Calculated properties

When Ta2Sn3Hf2O12 (R3m, rhombohedral) is calculated with HSE06, the calculated least direct gap is 3.33 eV.

We ran HSE06 on sodium hexafluorophosphate (Fm-3m, cubic) and found that its calculated least direct gap is 9.80 eV.

We ran r²SCAN0 on KAlSi3O8 (P-1) and found that its calculated least direct gap is 8.07 eV, its density is 2.58 g/cm³ and its energy above competing phases is -18 meV/atom. In experiments on KAlSi3O8 (P-1), the density is 2.56 g/cm³ (microcline, amazonite).

We ran r2SCAN on Tl2SrO4 (Fd-3m) and found that its calculated least direct gap is 1.10 eV.

When Ba2RaCl6 (P-6, hexagonal) is calculated with r²SCAN0, the calculated least direct gap is 6.92 eV, the density is 4.40 g/cm³ and the energy above competing phases is 9 meV/atom.

When Ag2BaGeS4 (I-42m) is calculated with HSE06, the calculated least direct gap is 2.23 eV and the density is 4.80 g/cm³. Experimentally, Ag2BaGeS4 (I-42m) has a density of 4.898 g/cm³ (tetragonal, calculated from X-ray cell).

We ran r2SCAN on NbCu2YSr2O8 (P4/mmm, tetragonal) and found that its calculated least direct gap is 0.38 eV.

We ran HSE06 on RuO4Se (C2/m, monoclinic) and found that its calculated least direct gap is 2.28 eV.

We ran HSE06 on HgLiO (I4/mmm, tetragonal) and found that its calculated least direct gap is 2.54 eV.

When CaLiAs (Pnma, orthorhombic) is calculated with HSE06, the calculated least direct gap is 1.83 eV, the density is 3.29 g/cm³ and the energy above competing phases is -81 meV/atom.

We ran r2SCAN on natisite-type TiNa2GeO5 and found that its calculated least direct gap is 4.00 eV.

We ran r²SCAN+U on MnCsF5 (Immm, orthorhombic) and found that its calculated least direct gap is 2.31 eV.

When vanadium(II) chloride (Pnn2, orthorhombic) is calculated with r²SCAN+U+rVV10, the calculated least direct gap is 2.82 eV.

We ran r2SCAN on Sr4FeOS4 (P63mc) and found that its calculated least direct gap is 0.96 eV.

When Rb2LiAs7 (Cm) is calculated with HSEsol, the calculated least direct gap is 2.27 eV, the density is 4.06 g/cm³ and the energy above competing phases is 22 meV/atom.

When ZnHg2Te2Cl2 (I212121, orthorhombic) is calculated with PBE, the calculated least direct gap is 1.72 eV.